[HSE] NiAs-type IrSb, +3.6% uniaxial strain along [1-100]: average DOS within approximately ±0.2 eV of the Fermi level = 0.357 states/eV per atom, avg. Fermi velocity vF = 9.759 10⁵ m/s, strain energy Es = 13.85 meV/atom, uniaxial tensile stress (negative in compression) = 5.668 GPa
[HSE] Mg2AgZn2Hg [C2/m], +2.25% biaxial strain in the (001) plane, other dimensions held: average DOS within approximately ±0.2 eV of the Fermi level = 0.244 states/eV per atom, mean in-plane stress σ∥ (positive = tensile) = 3.303 GPa
[rMS-RPBEl] In4GaPSb4 [R3m]: average DOS within approximately ±0.2 eV of the Fermi level = 0.044 states/eV per atom
[GGA-PBEsol] ZrGa2Si [P4/mmm]: average DOS within approximately ±0.2 eV of the Fermi level = 0.517 states/eV per atom, Hill-averaged shear modulus GH = 37.31 GPa, aggregate Young's modulus Y (VRH) = 100.4 GPa, stiffness matrix element C11 = 162.4 GPa, stiffness matrix element C12 = 78.30 GPa, stiffness matrix element C13 = 98.62 GPa
[MS-B86bl] TaFeIr2 [I-4m2] (remark: not the ground state): average DOS within approximately ±0.2 eV of the Fermi level = 0.845 states/eV per atom, avg. Fermi velocity vF = 2.733 10⁵ m/s, electron spin polarization in an energy window around EF = 25.38 %, largest atomic spin magnetic moment = 2.369 μ_B
[SCAN] HfNbO4 [I-4m2], at 12 GPa: average DOS within approximately ±0.2 eV of the Fermi level = 0.704 states/eV per atom
[GGA-PBEsol] Zr2MoAg [P4/mmm]: average DOS within approximately ±0.2 eV of the Fermi level = 0.844 states/eV per atom, avg. Fermi velocity vF = 3.802 10⁵ m/s, Hill-averaged shear modulus GH = 34.64 GPa, aggregate Young's modulus Y (VRH) = 95.62 GPa, stiffness matrix element C11 = 211.2 GPa, stiffness matrix element C12 = 113.5 GPa
[revTPSS] TaSe2 (tantalum diselenide) [R-3m], +2% biaxial strain in the (0001) plane: average DOS within approximately ±0.2 eV of the Fermi level = 0.606 states/eV per atom, avg. Fermi velocity vF = 4.521 10⁵ m/s
[rMS-RPBEl] Ca2BiSb2 [Immm], -1.2% biaxial strain in the (100) plane: average DOS within approximately ±0.2 eV of the Fermi level = 0.398 states/eV per atom, strain energy Es = 1.761 meV/atom, mean in-plane stress σ∥ (positive = tensile) = -0.737 GPa
[GGA-PBEsol] ZrS (zirconium monosulfide) [P4/nmm], -1% biaxial strain in the (001) plane: average DOS within approximately ±0.2 eV of the Fermi level = 0.667 states/eV per atom, avg. Fermi velocity vF = 4.852 10⁵ m/s, strain energy Es = 3.676 meV/atom, mean in-plane stress σ∥ (positive = tensile) = -3.393 GPa
[r²SCAN] ZnYSn2 [P4/mmm]: average DOS within approximately ±0.2 eV of the Fermi level = 0.440 states/eV per atom, avg. Fermi velocity vF = 7.382 10⁵ m/s, intraband plasma frequency ωp (isotropic average) = 7.120 eV, free-carrier plasma energy in the ab plane = 7.384 eV, ħω_p,c = 6.560 eV, direction-averaged ρλ = 10.28 10⁻¹⁶ Ω m²
[DFT-LDA] Rh2Ni2Mg3In [Fmmm], +3% biaxial strain in the (100) plane: average DOS within approximately ±0.2 eV of the Fermi level = 0.294 states/eV per atom, strain energy Es = 14.41 meV/atom, mean in-plane stress σ∥ (positive = tensile) = 5.498 GPa
[r²SCAN] W3Ta [Pm-3n]: average DOS within approximately ±0.2 eV of the Fermi level = 0.713 states/eV per atom, Hill-averaged shear modulus GH = 105.5 GPa, aggregate Young's modulus Y (VRH) = 281.3 GPa, stiffness matrix element C11 = 554.7 GPa, stiffness matrix element C12 = 143.3 GPa, stiffness matrix element C44 = 65.18 GPa
[HSE] ScAu5 [P-62m] (remark: doubtful: the average over energy may be far from the value at the Fermi level itself, and can even change the other way): average DOS within approximately ±0.2 eV of the Fermi level = 0.414 states/eV per atom
[GGA-PBEsol] ScAg2In4 [P4/mmm]: average DOS within approximately ±0.2 eV of the Fermi level = 0.387 states/eV per atom, Hill-averaged shear modulus GH = 31.87 GPa, aggregate Young's modulus Y (VRH) = 83.71 GPa, stiffness matrix element C11 = 125.9 GPa, stiffness matrix element C12 = 36.14 GPa, stiffness matrix element C13 = 58.59 GPa
[BEEF-vdW] MgNi2Al [P4/mmm]: average DOS within approximately ±0.2 eV of the Fermi level = 0.558 states/eV per atom, avg. Fermi velocity vF = 5.137 10⁵ m/s
[r2SCAN-L] WVS3Se [P3m1], +1.5% biaxial strain in the (0001) plane: average DOS within approximately ±0.2 eV of the Fermi level = 0.286 states/eV per atom, electron spin polarization in an energy window around EF = -70.85 %, largest atomic spin magnetic moment = 0.923 μ_B
[SCAN] B8 aluminum arsenide, +2% uniaxial strain along [0001]: average DOS within approximately ±0.2 eV of the Fermi level = 0.193 states/eV per atom, avg. Fermi velocity vF = 6.589 10⁵ m/s, uniaxial tensile stress (negative in compression) = 2.587 GPa
[r²SCAN] Ca2Co3Au [R-3m], -2% biaxial strain in the (10-10) plane: average DOS within approximately ±0.2 eV of the Fermi level = 0.616 states/eV per atom, electron spin polarization in an energy window around EF = -59.59 %, largest atomic spin magnetic moment = 1.668 μ_B, strain energy Es = 6.880 meV/atom, mean in-plane stress σ∥ (positive = tensile) = -3.249 GPa
[r2SCAN+SOC] InBiO2 [P6_3/mmc], -3.6% biaxial strain in the (11-20) plane: average DOS within approximately ±0.2 eV of the Fermi level = 0.155 states/eV per atom, mean in-plane stress σ∥ (positive = tensile) = -8.915 GPa
[r²SCAN] Cu2Si [P4/nmm]: average DOS within approximately ±0.2 eV of the Fermi level = 0.311 states/eV per atom, intraband plasma frequency ωp (isotropic average) = 8.682 eV, free-carrier plasma energy in the ab plane = 9.227 eV, ħω_p,c = 7.471 eV, direction-averaged ρλ = 6.940 10⁻¹⁶ Ω m², ρλ perpendicular to the c-axis = 6.231 10⁻¹⁶ Ω m²
[vdW-DF3-opt2] Hf2GaSb3 [P-4m2], at 3 GPa: average DOS within approximately ±0.2 eV of the Fermi level = 0.371 states/eV per atom
[r2SCAN+SOC] SrYAl4 [F-43m], -1% biaxial strain in the (110) plane: average DOS within approximately ±0.2 eV of the Fermi level = 0.538 states/eV per atom, strain energy Es = 1.971 meV/atom, mean in-plane stress σ∥ (positive = tensile) = -1.544 GPa
[HSE] PtZn2 [P-3m1]: average DOS within approximately ±0.2 eV of the Fermi level = 0.307 states/eV per atom, avg. Fermi velocity vF = 10.01 10⁵ m/s